compound & symmetry & method & remark & formation energy [eV atom⁻¹] \\
\hline
Al2CS & R3m & PBE+D4 & doubtful: it includes the strain energy of another functional's geometry & -0.55 \\
MnGe & P213 & PET-OMat-S (machine-learned potential) & - & -0.15 \\
LaRh3Si2 & P6/mmm & vdW-DF & - & -0.91 \\
RbGd$_{2}$Au$_{3}$Te$_{5}$ & Cmcm & PBE+U & - & -1.06 \\